First-principles data

ordered Sn₀.₄Si₀.₆ [Cm], (001)-plane biaxial strain: +1%; GGA-PBEsol; mean density of states in a window of roughly ±0.2 eV centred on EF 0.065 states/eV per atom; E_strain 1.876 meV atom⁻¹; mean in-plane normal stress in the tension-positive convention 1.207 GPa
ordered GeS₀.₅Te₀.₅ [Pm], (001)-plane biaxial strain: -1.6%; LDA; volume 22.8 Å³/atom